Computed values

alpha-Al2O3, defect pair of fluorine substituting for oxygen and an oxygen monovacancy, charge +1, atom: Al with 4 O at 1.85 to 2.04 Å and 1 F at 1.99 Å, 1.7 Å from the defect by r2SCAN meta-GGA => ground-state Bader charge of Al 1.63 e, change in Al Bader charge relative to the perfect crystal -0.88 e